Simulation summary

formula	space group	method	remark	formation energy [eV/atom]
CdHg2ZnTe4	I-4	DFT (PBEsol)	-	-0.26
Ti3MoRu2	P4/mmm	DFT (PBEsol)	-	-0.53
TiBC	P63/mmc	r2SCAN meta-GGA	-	-0.58
CoNi3Si8	Cmmm	HSE06 hybrid DFT	-	-0.39
MgZrCu	P4/nmm	r2SCAN meta-GGA	-	-0.11
InGa5As6	P3m1	MACE-MPA-0+D3(BJ) (machine-learned potential)	-	-0.28
ordered GaI0.5Br0.5	C2/m	DFT-LDA	doubtful: it includes the strain energy of another functional's geometry	-0.59
PbB2O3F2	P31m	r2SCAN+rVV10	-	-2.64